formula; space group; method; calculated electronic band gap [eV]
rhombohedral In3VO7; No. 160; GW (G₀W₀@r2SCAN); 4.2